Computed values

Within PET-OMat-S (machine-learned potential), BaLaFeSnO6 (Pc) (on the lattice of SrLaFeSnO6) is found to have a polycrystalline shear modulus in the Voigt-Reuss-Hill approximation of 73.06 GPa, a Hill-averaged Young's modulus of 191.7 GPa, a VRH Poisson's ratio of 0.312, a polycrystalline P-wave velocity of 6.227 km/s, a transverse wave speed cT in a polycrystalline solid of 3.256 km/s and a Debye temperature from elastic constants of 459.1 K.
Within EAM (force field), Co7Ag (P-6m2) is found to have a polycrystalline shear modulus in the Voigt-Reuss-Hill approximation of 54.95 GPa, a Hill-averaged Young's modulus of 148.9 GPa, a C11 of 228.8 GPa, a C12 of 143.6 GPa, a C13 of 122.8 GPa and a C33 of 309.7 GPa.
Within PET-OMat-S (machine-learned potential), Ag2Cu3CoSn2 (Pm) is found to have a polycrystalline shear modulus in the Voigt-Reuss-Hill approximation of 27.49 GPa, a Hill-averaged Young's modulus of 75.37 GPa, a VRH Poisson's ratio of 0.371, a polycrystalline P-wave velocity of 3.808 km/s, a transverse wave speed cT in a polycrystalline solid of 1.726 km/s and a Debye temperature from elastic constants of 230.8 K.
Within PET-OMat-S (machine-learned potential), Ti8Ru3Pd (P4/mmm) is found to have a polycrystalline shear modulus in the Voigt-Reuss-Hill approximation of 69.64 GPa, a Hill-averaged Young's modulus of 181.1 GPa, a C11 of 267.6 GPa, a C12 of 96.23 GPa, a C13 of 105.9 GPa and a C33 of 215.6 GPa.
Lu4CO3 (Cmmm) was studied in SevenNet-0 (machine-learned potential), where its polycrystalline shear modulus in the Voigt-Reuss-Hill approximation equals 67.11 GPa, its Hill-averaged Young's modulus equals 173.6 GPa, its VRH Poisson's ratio equals 0.293, its polycrystalline P-wave velocity equals 4.430 km/s, its transverse wave speed cT in a polycrystalline solid equals 2.397 km/s and its Debye temperature from elastic constants equals 334.4 K.
Measurements on CaB6 (Pm-3m) find a Young's modulus of 451 GPa (CaB6 type). Within PET-OMat-S (machine-learned potential), CaB6 (Pm-3m) is found to have a polycrystalline shear modulus in the Voigt-Reuss-Hill approximation of 79.67 GPa, a Hill-averaged Young's modulus of 199.4 GPa, a C11 of 402.8 GPa, a C12 of -0.51 GPa, a C44 of 37.79 GPa and a VRH Poisson's ratio of 0.252.
NbAg7 (Fm-3m) was studied in DFT (r2SCAN) (remark: doubtful: the cells may be in different spin or electronic states, so their differences needn't come from the stated change), where its polycrystalline shear modulus in the Voigt-Reuss-Hill approximation equals 31.11 GPa, its Hill-averaged Young's modulus equals 85.37 GPa, its C11 equals 137.9 GPa, its C12 equals 97.92 GPa and its C44 equals 41.87 GPa.
Within PET-OMat-S (machine-learned potential), PtRh5Al6 (Cmmm) is found to have a polycrystalline shear modulus in the Voigt-Reuss-Hill approximation of 69.00 GPa, a Hill-averaged Young's modulus of 184.4 GPa, a VRH Poisson's ratio of 0.336, a polycrystalline P-wave velocity of 5.641 km/s, a transverse wave speed cT in a polycrystalline solid of 2.802 km/s and a Debye temperature from elastic constants of 391.1 K.
YBiO4 (I41/amd) was studied in MACE-MPA-0 (machine-learned potential) (remark: doubtful: the cell is unstable against strain in DFT), where its polycrystalline shear modulus in the Voigt-Reuss-Hill approximation equals 29.63 GPa, its Hill-averaged Young's modulus equals 80.74 GPa, its C11 equals 136.4 GPa, its C12 equals 52.95 GPa, its C13 equals 79.27 GPa and its C33 equals 227.6 GPa.
Within MACE-MPA-0 (machine-learned potential), MnCdAl2 (I4/mmm) (remark: not the ground state) is found to have a polycrystalline shear modulus in the Voigt-Reuss-Hill approximation of 25.42 GPa, a Hill-averaged Young's modulus of 68.91 GPa, a C11 of 114.8 GPa, a C12 of 87.02 GPa, a C13 of 47.60 GPa and a C33 of 125.4 GPa.
GaAl2Te3 (C2/m) was studied in SevenNet-0+D3(BJ) (machine-learned potential), where its polycrystalline shear modulus in the Voigt-Reuss-Hill approximation equals 9.27 GPa, its Hill-averaged Young's modulus equals 23.71 GPa and its VRH Poisson's ratio equals 0.278.
Within PET-MAD-S 1.6 (machine-learned potential), Zr2TiMoN4 (P2/m) is found to have a polycrystalline shear modulus in the Voigt-Reuss-Hill approximation of 127.4 GPa, a Hill-averaged Young's modulus of 326.3 GPa, a VRH Poisson's ratio of 0.280, a polycrystalline P-wave velocity of 7.576 km/s, a transverse wave speed cT in a polycrystalline solid of 4.185 km/s and a Debye temperature from elastic constants of 626.0 K.
Within EAM (force field), PdPt4Ni3 (I4/mmm) is found to have a polycrystalline shear modulus in the Voigt-Reuss-Hill approximation of 60.77 GPa, a Hill-averaged Young's modulus of 167.5 GPa, a C11 of 289.1 GPa, a C12 of 201.4 GPa, a C13 of 206.9 GPa and a C33 of 263.3 GPa.
TiCo3Pt5 (Imm2) was studied in EAM (force field), where its polycrystalline shear modulus in the Voigt-Reuss-Hill approximation equals 71.34 GPa, its Hill-averaged Young's modulus equals 195.5 GPa, its VRH Poisson's ratio equals 0.370, its polycrystalline P-wave velocity equals 4.641 km/s, its transverse wave speed cT in a polycrystalline solid equals 2.106 km/s and its Debye temperature from elastic constants equals 294.9 K.
In the lab, Pd (Fm-3m) shows a shear modulus of 48 GPa (polycrystal, 298 K), a Young's modulus of 117 GPa (99.5% purity), a C11 of 227.1 GPa (cubic, single crystal), a C12 of 175.2 GPa (280 K), a C44 of 71 GPa (single crystal) and a Poisson's ratio of 0.385 (fcc). Pd was studied in EAM (force field), where its polycrystalline shear modulus in the Voigt-Reuss-Hill approximation equals 49.39 GPa, its Hill-averaged Young's modulus equals 136.6 GPa, its C11 equals 232.8 GPa, its C12 equals 175.7 GPa, its C44 equals 71.31 GPa and its VRH Poisson's ratio equals 0.383.
Within PET-OMat-S (machine-learned potential), LuNiZn4 (F-43m) is found to have a polycrystalline shear modulus in the Voigt-Reuss-Hill approximation of 16.29 GPa, a Hill-averaged Young's modulus of 46.20 GPa, a C11 of 111.7 GPa, a C12 of 85.04 GPa, a C44 of 18.64 GPa and a VRH Poisson's ratio of 0.418.